DFT results

1. O-deficient orthorhombic Pca2_1 ZrO$_2$ with uncompensated vacancies on 1.56% of the O sites, (001) film, +2% biaxial strain, Zr$_{32}$O$_{63}$ supercell, uniform switching with polar and spacer layers exchanging roles: HSE06 on r2SCAN+rVV10 geometries (remark: not checked against measurements; the path passes a structure below both polar states; may be too low, as this method's own top may lie elsewhere) energy barrier to polarisation reversal, ΔE$_b$ 17.1 meV per formula unit
2. polar orthorhombic (Pca21) Hf0.5Zr0.5O2 with Y on 6.25% of the cation sites and Ta on 6.25% of the cation sites, (001) film at -2% biaxial strain, one quasi-random Hf14Zr14Y2Ta2O64 cell, lowest unconstrained path found for polarization reversal in 32 formula units: LDA (remark: not checked against measurements; the path passes a structure below both polar states) energy barrier to polarisation reversal, ΔE$_b$ 34.6 meV per formula unit